Calculated properties

Calculations on interstitial oxygen near the interface between amorphous Al2O3 and the underlying amorphous InGaZnO4 (1.5 Å into amorphous InGaZnO4 from interface 2, bonded to 1 Al + 1 O at charge 0 and to 1 Al + 2 In at charge -2) with TASK (remark: one site in one model; a metastable level in HSE06; the glass itself may hold the carrier; includes a wider rearrangement of the stack; not converged with the cell's size; the same calculation in HSE06 missed its lab check) yield a -1/-2 CTL referenced to the VBM of amorphous InGaZnO4 of 0.43 eV.

With HSE06-D3(BJ)//r2SCAN+rVV10, we obtain for the reaction Ga(HCOO)2* + F* + HCOOH(g) → Ga(HCOO)3* + HF(g) at the added Ga atom (originally bonded to 6 F) on GaF3(01-12) with one added GaF3 unit (2.01 nm² cell) (remark: not checked against measurements; a state is an ion pair, not a neutral adsorbed molecule; a state may be metastable) a reaction energy of ligand uptake of 0.01 eV.

Calculations on an added V atom in NbB2 (space group No. 191) (kick-out configuration on an B site) with r2SCAN yield a q_Bader(V) of 0.64 e, a μ(V) of 0 μB, a V_rel of 21.4 Å3 and a nearest V–B separation of 1.97 Å.

With HSE06 ΔSCF on r2SCAN+rVV10 geometries, we obtain for a C atom (in C4H10Ga; bonded to 2 H, C and Ga; one of 2 alike) of reacted GaEt3 (split into C4H10ClGa (with Cl from the slab, on Cl) and C2H5 (on Ge)) on dimerized (100) surface of Si0.5Ge0.5 with (2×1) periodicity and one chlorine atom adsorbed on each dimer atom (θ = 0.82 nm⁻²) (remark: not checked against measurements; one random arrangement of the alloy; other products may be lower) a C 1s binding energy shift referenced to C bonded to 2 H, C and Ga in gaseous triethylgallium of -0.35 eV.

Calculations on Ca single atom + V_S(top) in free-standing 1T-PtS2 monolayer (relaxed adsorption geometry, approach from above, periodic sheet of 47 atoms) with r2SCAN+rVV10 yield an energy of the highest occupied state referenced to the atom-side vacuum level of -5.13 eV and a LUMO energy relative to the vacuum level on the atom's side of -4.46 eV.

With r2SCAN, we obtain for an O atom (bonded to 2 In and 2 Zn at 1.91 to 2.26 Å) in amorphous ternary oxide containing indium and zinc in a mole ratio of 2 to 1 (quenched structure 5, no defects) (remark: such values missed their lab check; a learned potential made the glass) an electric quadrupole coupling constant C_Q of the O-17 nucleus of -1.99 MHz and a quadrupolar asymmetry parameter ηQ of 0.68.

With harmonic transition-state theory on r2SCAN+rVV10//rev-vdW-DF2, we obtain for the reaction MoCl5* + SiI3* → MoCl4* + SiClI3* on Si-terminated hexagonal MoSi2(10-11) (remark: the same calculation in rev-vdW-DF2 missed its lab check on barriers; the surface itself rearranges; the path may rise further; a much lower path may exist; only an estimate, as no saddle converged) a 300 °C reverse rate constant per site at unit coverages, log10(k/s⁻¹) of 3.3.

With PBEsol + Kubo-Greenwood, we obtain for randomly placed Ag atoms on Al sites in Al3Sc (space group Pm-3m) (12.0 per 100 lattice sites, or 16% of the Al sites, atoms at rest, averaged over directions) a residual electrical resistivity of 63.5 μΩ-cm and a specific residual resistivity of the defects ρ0/c of 5.3 μΩ cm per % of sites.

With r2SCAN+rVV10//rev-vdW-DF2, we obtain for SiHI2 adsorbed on Si-terminated MnP-type RhSi(011) (axes b < a < c) precovered with 8.2 I per nm² (1.58 nm² cell) (remark: the same calculation in rev-vdW-DF2 missed its lab check on clean surfaces; the layer rearranges into a higher form than its reference, and a lower one may exist) an E_form (ref. HI(g), SiH4(g), H2(g)) of -0.27 eV.

With r2SCAN, we obtain for brittle cleavage parallel to the (10-14) crystallographic plane of SiC (space group No. 186) (4H polytype, cleaved between atomic layers 0.16 Å apart, giving one Si-terminated and one C-terminated surface) a traction at a rigid opening displacement of 0.15 Å of 34.9 GPa, a traction at a rigid opening displacement of 0.3 Å of 57.0 GPa, a traction at a rigid opening displacement of 0.45 Å of 69.3 GPa, a traction at a rigid opening displacement of 0.6 Å of 74.3 GPa, a traction at a rigid opening displacement of 0.68 Å of 74.7 GPa and a traction at a rigid opening displacement of 0.8 Å of 72.8 GPa.

Calculations on Ru(EtCp)2 adsorbed on fluorinated rutile TiO2(110), with 5.2 terminal F and 5.2 bridging F per nm² (undissociated, 0.87 molecules/nm²) with RPBE-D3//r2SCAN+rVV10 (remark: not checked against measurements; the gap nearly closes, so it's sensitive to the cell and method; depends on the slab's thickness; the surface is metastable, as it has a lower form) yield a binding energy to the surface (negative if bound) of -1.38 eV.

With ωB97M-V/SMD//B3LYP-D4, we obtain for HF attack on an Al(OH)F(H2O)-NHAl(OH)2(H2O) cluster representing AlN with Al–N bond rupture in aqueous medium (plus 3 explicit H2O, etchant conc. 1 M, route beginning with attachment of the incoming group to the metal) (remark: this method missed its lab check; the metal has fewer neighbors than in many solids, so may react far more easily than its film; the metal may hold too few waters; ωB97M-V's barriers on metals are below measured ones; forms with a further bridge, which can be much lower, were left out) a gas-phase electronic energy term in the Gibbs free energy barrier ΔG‡ at 25 °C of 41.3 kJ/mol, a contribution of implicit solvation to the free energy of activation at 25 °C of 23.8 kJ/mol, a ZPE correction to the activation free energy at 25 °C of -8.1 kJ/mol, a thermal enthalpy term ΔH‡_therm of the Gibbs energy of activation at 25 °C of -1.1 kJ/mol and a ΔG‡ − ΔH‡ at 25 °C (entropic term, −TΔS‡) of 1.6 kJ/mol.

Calculations on a surface N atom (bonded to 3 Si, and to Hf of the adsorbate; level with the adsorbate-free surface's top heavy atom; one of 2 alike) beside intact adsorbed HfCl4 on bare (10-10)-oriented β-Si3N4 surface (θ = 0.76 nm⁻²) with PBEsol ΔSCF on r2SCAN+rVV10 geometries (remark: its lab check passed, but had no case like this; partly dissociated, with a bond stretched by over 18%; at best metastable, as a reacted form is lower) yield a N 1s binding energy (referenced to the vacuum level of the adsorbate-free surface, calibrated to one measured line) of 404.58 eV and a N 1s chemical shift referenced to the substrate's own N 1s line of 0.92 eV.

Calculations on Be on Ga's site in β-Ga2O3 (space group C2/m) (charge -1, at a 4-fold site of Ga, Cs symmetry, atom: the defect's Be, with 4 O as neighbours) with HSE06 at r2SCAN's lattice yield an ωE (stiffest axis, all other atoms clamped) of 701 cm-1.

With r2SCAN+rVV10, we obtain for the reaction O-H* + ZrI4 → O-ZrI3* + HI (first ligand exchange) on hydroxylated m-HfO2(-111) surface with 2.3 nm⁻² terminal and 2.3 nm⁻² bridging OH (periodic cell with a 1.31 nm² cross section) (remark: not checked against measurements) a ΔE from infinitely separated reactants to infinitely separated products for the best of the sites tested of -1.97 eV.

Calculations on a Zn-on-Al substitution adjacent to a missing Al atom in sapphire (Al2O3) (charge -1, spin 3/2, about C1 symmetry, nucleus: Al with 6 O at 1.82 to 2.00 Å, 3.71 Å from the atom with the most spin, mean of 2 alike) with HSE06 (remark: the ground state is unsure) yield a ²⁷Al nuclear quadrupole coupling constant (NQCC) of 3.37 MHz, an electric field gradient asymmetry parameter of 0.51, a Voronoi atomic spin population ρ of -0.006 electrons, a spin-up minus spin-down s occupation in the atom's PAW sphere of -0.003 electrons, a p contribution to the site's PAW-sphere spin magnetisation of -0.004 electrons and an atomic d spin population ρd (PAW sphere) of -0.001 electrons.